bare Cu(100), surface Cu atom (bonded to 8 Cu, and to N of the adsorbate; level with the adsorbate-free surface's top heavy atom; one of 4 alike) beside reacted NF3 (split into FN (on Cu) and 2 × F (on Cu)), coverage 0.99 per nm²
functional: RPBE ΔSCF on r2SCAN+rVV10 geometries
remark: its lab check passed, but had no case like this; other products may be lower
core-level Cu 2p3/2 binding energy (from the Fermi level, calibrated to one measured line): 932.51 eV
core-level Cu 2p3/2 binding-energy shift (relative to the substrate's own line): -0.30 eV